formula, system, theory, remark, transition level above valence band of monoclinic HfO2 (+1/0) [eV], transition level below conduction band of monoclinic HfO2 (+1/0) [eV], transition level above valence band of amorphous SiO2 (+1/0) [eV], transition level below conduction band of amorphous SiO2 (+1/0) [eV]
O vacancy near the interface of monoclinic HfO2(001) on amorphous SiO2, "1.9 Å into the amorphous SiO2 from interface 2, at a site bonded to 2 Si", HSE06, one site in one model; a metastable level; this method missed its lab check, 1.05, 4.64, 1.65, 5.82